Calculated properties

CH3CHCH2 adsorbed on Si-terminated PtSi(011) (axes b < a < c) precovered with 15.8 Si per nm² (1.58 nm² cell) was studied in RPBE//rev-vdW-DF2 (remark: the same calculation in rev-vdW-DF2 missed its lab check on clean surfaces; the surface itself rearranges; the search may have missed a lower arrangement of the layer), where its adsorption energy (negative if bound) equals -1.00 eV and its change in adsorption energy from the clean surface (positive if weaker) equals 0.09 eV. Li interstitial at the 90° Shockley partial dislocation in C (carbon) (space group Fd-3m) (Burgers vector 1/6⟨112⟩, line along ⟨110⟩, glide plane (111), core structure: glide set, with the double-period reconstruction, one defect per 10.1 Å of line) was studied in HSE06 on r2SCAN geometries (remark: the same calculation in r2SCAN missed its lab check in Si), where its binding energy to the dislocation (positive if they attract, Fermi level 0.01 eV above the valence band) equals 2.40 eV and its binding energy to the dislocation (positive if they attract, Fermi level 4.81 eV above the valence band) equals 4.84 eV. Within ωB97X-D3(BJ), the gas-phase ligand-exchange reaction Ga(C2H5)(CH3)2 + Al(CH3)3 → Ga(CH3)3 + Al(C2H5)(CH3)2 is found to have a Ga-C distance (reacting bond in the first reactant) of 1.98 Å, a Ga-C Mayer bond order (reacting bond in the first reactant) of 0.99, a Hirshfeld charge on the Ga in the first reactant of 0.51 e, a Al-C distance (reacting bond in the second reactant) of 1.96 Å, a Al-C Mayer bond order (reacting bond in the second reactant) of 1.05 and a Hirshfeld charge on the Al in the second reactant of 0.59 e. Within ωB97M-V/C-PCM//B3LYP-D4, the aqueous cleavage of the Si-N bond of SiH(OH)2-NHSiH3 (a cluster model of silicon nitride) by H3PO4 with H3O⁺ (3 further explicit waters, etchant at 1 mol/L, its parts already together, associative path) (remark: this method missed its lab check) is found to have a Gibbs energy of the reactant complex relative to the separated reactants (25 °C) of 20.0 kJ/mol, a Gibbs energy of the first transition state relative to the separated reactants (Si-O forms and H transfer, 25 °C) of 21.9 kJ/mol, a Gibbs energy of the intermediate relative to the separated reactants (adduct, 25 °C) of -5.0 kJ/mol, a Gibbs energy of the second transition state relative to the separated reactants (Si-N breaks, 25 °C) of 16.3 kJ/mol and a Gibbs energy of the product complex relative to the separated reactants (25 °C) of -54.0 kJ/mol. the loss of one H atom from adsorbed CH3CH(CH3)OH to the Mo(110) surface, leaving CH3CH(CH3)O* and H*, at a N(CH3)2 precoverage of 4.5 per nm² (surface cell area 1.12 nm²) was studied in harmonic transition-state theory on RPBE//rev-vdW-DF2 (remark: the layer rearranges into a higher form than its reference, and a lower one may exist; any barrier to entering the layer is left out; may be too fast, as any rise to the separated fragments isn't counted), where its log10 of the reaction probability per collision from the gas (300 °C, if the layer doesn't block it) equals -20.0. An O atom (bonded to 1 In and 2 Ga; 3.89 Å from the defect) at an O vacancy holding two H (charge 0; as two H on metals; the missing O was bonded to 4 In; nearest metals In at 2.1 Å, In at 2.2 Å, In at 2.5 Å, In at 2.5 Å and Ga at 3.6 Å) in amorphous In-Ga-Zn oxide (In:Ga:Zn = 3:1:2) was studied in r²SCAN (remark: such values missed their lab check; a learned potential made the glass), where its quadrupole coupling C_Q of ¹⁷O equals 4.97 MHz and its field-gradient asymmetry η equals 0.77. Within r²SCAN, a Zn atom (bonded to 4 O at 1.89 to 2.06 Å) in amorphous In-Zn oxide (In:Zn = 1:5) (defect-free, quenched sample 4) (remark: such values missed their lab check; a learned potential made the glass) is found to have a quadrupole coupling C_Q of ⁶⁷Zn of 31.4 MHz and a field-gradient asymmetry η of 0.36. The reaction SiH2Cl* → SiHCl* + H* (decomposition of an adsorbed fragment; the group's H moves to a surface Si atom that is three or more bonds from its site, and its Si atom bonds to a surface Si atom that is two bonds from its site) at the two atoms of one dimer (Si-SiH2Cl and Si-Cl) on otherwise clean Si(001)-2×1 under −1.5% in-plane strain (2.29 nm² surface cell) was studied in RPBE//r2SCAN+rVV10 (remark: r2SCAN+rVV10 missed its lab check on barriers; a bare dimer is flat rather than buckled in some state; a spin crossing wasn't calculated; the reference surface relaxed to a lower form), where its activation barrier equals 1.12 eV and its reverse barrier equals 1.26 eV. Within HSE06 at r2SCAN's lattice, a carbon atom occupying an oxygen lattice site next to a germanium atom occupying a zirconium lattice site in baddeleyite (zirconia) (charge +4, at a 3-fold site of O, C1 symmetry, local vibrational mode: the highest of 3, mainly a stretch of O-C) (remark: its lab check passed, but had no case like this) is found to have a harmonic wavenumber of 1576 cm-1. atomic H adsorbed on Al/Ni-terminated NiAl(110) precovered with 2.4 acac per nm² (1.64 nm² cell, acac: acetylacetonate) was studied in rev-vdW-DF2 (remark: this method missed its lab check on clean surfaces; the layer rearranges into a lower form than its reference; the clean surface's cell may differ in width), where its change in adsorption energy from the clean surface (positive if weaker) equals -0.09 eV. The band of the N-C stretch of CH3 bonded to N (mixed with the C-C stretch of CH3 bonded to C; one mode per cell) at the reacting site before the step O-Hf(NEtMe)(OH)2* + H2O → O-Hf(OH)3* + HNEtMe (earlier: Hf(NEtMe)4 binds at O-H and loses NEtMe as HNEtMe, then H2O replaces the grafted group's NEtMe with OH, releasing HNEtMe (twice)) on hydroxylated α-cristobalite SiO2(101) (single silanols, 4.9 OH/nm²) (cell area 1.6 nm²) was studied in GGA-PBEsol (remark: not checked against measurements), where its infrared intensity (per cell, field normal to the surface) equals 130 km/mol. Within RPBE ΔSCF on r2SCAN+rVV10 geometries, a surface W atom (bonded to 10 W, and to 3 C of the adsorbate; 0.1 Å above the adsorbate-free surface's top heavy atom) beside intact adsorbed (benzene)(1,3-cyclohexadiene)ruthenium on W(110) (clean surface) (areal coverage of 0.88 per square nanometer) (remark: its lab check passed, but had no case like this; partly dissociated, with a bond stretched by over 18%) is found to have a core-level W 4f7/2 binding energy (from the Fermi level, calibrated to one measured line) of 31.29 eV and a core-level W 4f7/2 binding-energy shift (relative to the substrate's own line) of -0.10 eV.